Calculated properties

Within harmonic transition-state theory on r²SCAN+rVV10//rev-vdW-DF2, HCOOH(ads) → HCOO(ads) + H(ads) on Rh(111) at a PF3 precoverage of 3.0 nm⁻² (slab cell with a surface area of 1.01 nm²) (remark: the same calculation in rev-vdW-DF2 missed its lab check on clean surfaces' barriers; the slab's lower magnetic state isn't used) is found to have a log10 of the forward rate constant in s⁻¹ at 200 °C of 10.1, a log10 of the forward rate constant in s⁻¹ at 300 °C of 10.7, a log10 of the forward rate constant in s⁻¹ at 400 °C of 11.0 and a log10 of the backward rate constant in site⁻¹ s⁻¹ at 300 °C and unit coverages of 3.8.

Hf at the Mg position (Hf_Mg) in ordered Mg0.75Cd0.25Te in P-43m (chemically ordered alloy, elemental reservoirs (Δμ_i = 0 for all species)) was studied in hybrid DFT (HSE06) (remark: a hybrid suits this metal reservoir poorly; not checked against measurements), where its formation energy (E_F = E_g/2) equals 1.86 eV, its favoured charge state with the Fermi energy at the middle of the band gap equals 2 e, its formation energy (charge +2, Fermi level at VBM) equals -0.90 eV, its formation energy (charge +1, Fermi level at VBM) equals 0.52 eV, its formation energy (charge 0, Fermi level at VBM) equals 2.82 eV and its formation energy (charge -1, Fermi level at VBM) equals 5.41 eV.

Pt at the Si position (Pt_Si) in 3C-SiC (lowest-energy configuration for each charge state) was studied in DFT (r2SCAN) (remark: not checked against measurements), where its lowest principal value of the elastic dipole tensor for q = +1, E_F = E_VBM (positive = expansive) equals 6.7 eV, its P_2 (principal elastic dipole components ordered P_1 ≤ P_2 ≤ P_3, positive = expansive), q = +1, E_F = E_VBM equals 6.7 eV and its maximum principal elastic dipole, charge +1, E_F − E_VBM = 0 (positive for expansion) equals 12.8 eV.

Within PBEsol on HSE06 geometries, a defect pair of Li at the Ga position and Al at the Ga position (Li_Ga–Al_Ga) in Ga1 N1 (charge -1, spin 1/2, about C1 symmetry, nucleus: N with 4 Ga at 1.95 to 1.96 Å, 2.99 Å from the atom with the most spin, the higher in isotropic coupling's size of 2 such) is found to have an a_iso(¹⁴N) of 3.12 MHz, a ¹⁴N anisotropic hyperfine constant b (A∥ = a + 2b) of 2.61 MHz, a ¹⁴N nuclear quadrupole coupling constant of 0.23 MHz and a net unpaired spin inside the atomic Voronoi polyhedron of 0.049 electrons.

Within r²SCAN ΔSCF, a defect pair of In at the Cd position and Ag at the Cd position (In_Cd–Ag_Cd) in Cd1 Te1 (charge 0, atom: In with 4 Te at 2.80 to 2.84 Å, part of the defect) (remark: such values missed their lab check, which had only other elements) is found to have an In 3d XPS chemical shift vs. In on the Cd site (q = +1) of -0.32 eV, an initial-state component of the In 3d XPS chemical shift, referenced to indium substituting for cadmium in the +1 charge state of -0.31 eV and an In 3d XPS shift due to final-state effects (referenced to indium substituting for cadmium in the +1 charge state) of -0.01 eV.

CoCl2(ads) → CoCl(ads) + Cl(ads) on CoSi2(111) (Si termination, I precoverage 6.3 nm⁻²) (slab cell with a surface area of 1.12 nm²) was studied in optB88-vdW//rev-vdW-DF2 (remark: the same calculation in rev-vdW-DF2 missed its lab check on clean surfaces' barriers; the layer rearranges into a lower form than its reference; the layer has a lower arrangement that the search missed; the saddle has no imaginary mode on a rigid slab; counts from the reactant's rearranged layer; the top may be too high, as its layer is in a higher form than the reactant's), where its activation energy from the adsorbed reactant equals 0.99 eV.

Within r²SCAN+rVV10, one Ne atom in La2Si2O7 (amorphous) (static geometry at the minimum-energy site of one simulation cell, centre 2.6 Å from the closest atom of the guest-free glass, closest contact Ne···O = 2.61 Å) (remark: a learned potential made the glass; bonds of the glass change; counted from a lower form of the glass; a structure isn't fully relaxed) is found to have a rigid-host harmonic ω_max of the guest of 180 1/cm, a rigid-host harmonic frequency ω of guest mode 2 (in descending order of frequency) of 130 1/cm and a harmonic vibrational frequency of the guest's 3rd highest mode with the glass atoms frozen of 80 1/cm.

Mg_Ta in a-Ta39Al14N47 (averaged over the different sites) was studied in DFT (r2SCAN) (remark: a learned potential made the glass), where its QTAIM charge of Mg equals 1.68 e, its volume of the Bader basin of Mg equals 5.0 Å³, its m_Mg equals 0 μ_B and its nearest-neighbor distance of Mg equals 2.10 Å.

a-In2O3 with interstitial O (at a site where it relaxes in charge state 0 to a peroxide ion, with O–In bonds of 2.17, 2.46 and 2.46 Å on one O and 2.12 and 2.22 Å on the other) was studied in HISS (remark: a learned potential made the glass; not checked against measurements, and a related check on crystals missed; a single hole may be bound too weakly; one site in one model; may include the glass's own relaxation), where its E_CBM - E(2-/1-) equals 1.45 eV and its E(2-/1-) - E_VBM equals 1.48 eV.

Interstitial Mg (Mg_i) diffusion in B2 Zr1 in P6/mmm was studied in DFT (r2SCAN) (remark: not checked against measurements), where its migration barrier within the (001) plane equals 2.53 eV, its 3D migration barrier equals 3.22 eV, its E_int − E_min, with E_int for the true interstitial and E_min for the lowest-energy form, on a host site equals 1.93 eV and its direct interstitial hopping barrier (no intermediate substitutional configuration) equals 0.60 eV.

the dissociation of adsorbed Co(CO)3(NO) into adsorbed Co(CO)3 and NO on the Al/Co-terminated CoAl(110) surface bearing 4.4 CH3 per nm² (slab cell with a surface area of 0.91 nm²) was studied in rev-vdW-DF2 (remark: this method missed its lab check on clean surfaces' barriers; the barrier may be too high, as the path starts above the reactants' lowest state; the saddle has no imaginary mode on a rigid slab; the layer rearranges into a higher form than its reference, and a lower one may exist), where its E_TS − E(gas-phase reactant) equals -1.71 eV.

Within r²SCAN+rVV10, a C atom (bonded to 2 H, N and C; one of 4 alike) of intact adsorbed SiH2(NEt2)2 on bare monoclinic ZrO2(-111) (coverage 0.75 per nm²) is found to have a shortest C-H bond distance of 1.09 Å, a longest C–H bond length of 1.10 Å, a C–N bond length of 1.46 Å, a C–C bond length of 1.53 Å and a height relative to the topmost heavy atom of the surface before adsorption of 2.8 Å.

An O atom (bonded to 3 In and 1 Ga; to 2 In and 1 Ga without the defect; 3.38 Å from the defect) at an O vacancy with one H 2.1 Å away (charge -1; as H on metal; the missing O was bonded to 3 In and 1 Zn; the metals nearest to the vacant site are Zn at 1.7 Å, In at 1.7 Å, In at 2.1 Å, In at 2.6 Å and Zn at 3.6 Å) in amorphous indium gallium zinc oxide with an atomic ratio of In:Ga:Zn = 2:1:2 was studied in LAK on r²SCAN geometries (remark: such values missed their lab check; a learned potential made the glass; it may ionize in a larger cell; metals trap two of the electrons, and in HSE06 such forms are almost never as stable as charge +1), where its ¹⁷O quadrupolar coupling constant C_Q equals 2.50 MHz.

The band of the antisymmetric Si-C stretch of CH3 bonded to Si and W (one mode per cell) at the reacting site after the step SiMe3(NMe2) → SiMe3* + NMe2* on bare W(110) (1.1 nm² cell) was studied in DFT (PBEsol) (remark: such values missed their lab check in r2SCAN+rVV10; the product may have lower forms), where its vibrational frequency in the harmonic approximation equals 638 1/cm.

Within r²SCAN on r²SCAN+rVV10 geometries, one CO molecule in As2Se3 (amorphous) (at the minimum-energy site of one simulation cell, centre 3.2 Å from the closest atom of the guest-free glass, closest contact O···As = 3.23 Å) (remark: not checked against measurements; a learned potential made the glass) is found to have a gas insertion energy E_ins (w.r.t. the free gas, negative for binding) of -0.01 eV.

Within r²SCAN on HSE06 geometries, a defect pair of F at the O position and Al at the Si position (F_O–Al_Si) in zircon-type ZrSiO4 (charge -1, spin 1/2, about Cs symmetry, nucleus: O with 1 Si at 1.61 Å and 2 Zr at 2.16 to 2.19 Å, 2.16 Å from the atom with the most spin) (remark: in a test radical the isotropic part was over 25% off the all-electron value) is found to have a ¹⁷O Fermi contact term of 2.46 MHz and an anisotropic ¹⁷O hyperfine coupling constant b (A∥ = a + 2b) of -1.42 MHz.